With HSE, we obtain for trigonal Cd5ZnTe6 in P31m, no. 157 a cell volume per atom of 34 Å3/atom. With GGA-PBEsol, we obtain for a neutral tantalum-on-gallium antisite in cubic TaRhCuGa in F-43m, no. 216 (vs. pure elements, 32 atoms/cell) a formation energy E_f of 1.8 eV. Calculations on triclinic Zn7Ga3 in P-1, no. 2 with HSE yield a N(E) within ~0.4 eV of EF of 0.222 states/eV per atom. With r²SCAN, we obtain for trigonal Fe3Co2Pt(10-10) in P-3m1, no. 164 (film 10.5 angstroms in thickness) (remark: doubtful: the result may have an error that comes from the set-up or the analysis) a maximum site-projected spin moment of 3.322 μB. Calculations on Lu4PdAuCu2 in Pm with GGA-PBEsol yield a longitudinal sound speed in the polycrystalline material of 3.433 km/s, a polycrystalline shear wave velocity of 1.673 km/s and a ΘD (elastic) of 205.3 K. Calculations on orthorhombic Bi2SSe2(001) in Pnma, no. 62 (film 17.3 angstroms in thickness) with HISS (remark: doubtful: it includes the strain energy of another functional's geometry) yield a surface energy of 0.3 J m-2. With r²SCAN, we obtain for La3W2N6 in I4/mmm an enthalpy of formation of -1.3 eV per atom. Calculations on V2Se3 in C2/m with r²SCAN yield a N(E) within ~0.2 eV of EF of 0.368 states/eV per atom. With DFT-LDA, we obtain for As substituting for Se in 2H-NbSe2 in P63/mmc (1 in 16) (remark: doubtful: it includes the strain energy of another functional's geometry) an energy of substitution of 1.6 eV. With GGA-PBEsol, we obtain for monoclinic Ag4Al7(001) in C2/m, no. 12 (film 13.1 angstroms in thickness) a surface energy of 1.2 J m-2. With optB88-vdW, we obtain for tetragonal Ir5Rh4 in I4/mmm, no. 139 a theoretical band gap of 0.0 eV. Calculations on tetragonal Sc5RuPd4(110) in P4/mmm, no. 123 (film 4.6 angstroms in thickness) with r²SCAN yield a theoretical band gap of 0.0 eV. With rVV10, we obtain for Cu substituting for Ta (site 1 of 2) in 6R-TaSe2 in R3m (1 in 8) an energy of substitution of 2.4 eV. Calculations on orthorhombic BaAsF(001) in Cmcm, no. 63 (film 4.3 angstroms in thickness) with vdW-DF yield a theoretical band gap of 0.0 eV. Calculations on rhombohedral InSbSe2(10-10) in R-3m, no. 166 (film 12.0 angstroms in thickness) with r²SCAN yield an electron affinity of 4.2 eV. With r2SCAN+rVV10, we obtain for tellurium-site tin (4-fold site) in rhombohedral Te4O9 in R-3, no. 148 (1 out of 8) (remark: doubtful: two programs disagree under rev-vdW-DF2) a c-axis lattice parameter of 14.46 Å. With GGA-PBEsol, we obtain for neutral oxygen at an interstitial site in monoclinic HfMoPt4Si6 in Pm, no. 6 (vs. pure elements, 24 atoms/cell) a formation energy E_f of -1.5 eV. Calculations on a neutral Cl vacancy in Cs2SnCl2I2 in I4/mmm (35-atom cell, from the pure elements) with r²SCAN yield a formation energy E_f of 3.3 eV. Calculations on the (001) surface of beta-BiFeO3 in Pnma (10.7 Å film) with GGA-PBEsol (remark: not the ground state) yield a N(E) within ~0.2 eV of EF of 0.454 states/eV per atom, a spin polarization near the Fermi level of -65.00 % and a maximum site-projected spin moment of 2.912 μB. Calculations on rhombohedral Rb2FeSe2O6 in R-3m, no. 166 with GGA-PBEsol yield a maximum site-projected spin moment of 3.493 μB. Calculations on Al substituting for Fe in fcc Fe in Fm-3m (1 in 27) with PET-OMat-S (machine-learned potential) yield an energy of substitution of -0.7 eV. Calculations on tetragonal Pt8Ni in I4/mmm, no. 139 with HSE (remark: doubtful: it includes the strain energy of another functional's geometry) yield an enthalpy of formation of -0.1 eV per atom. With r²SCAN, we obtain for inverse trirutile WV2O6(001) (film 4.3 angstroms in thickness) a N(E) within ~0.2 eV of EF of 0.314 states/eV per atom, a spin polarization near the Fermi level of 99.34 % and a maximum site-projected spin moment of 1.728 μB. Calculations on YAuAgGa in Imm2 with GGA-PBEsol yield a bulk elastic modulus of 100 GPa.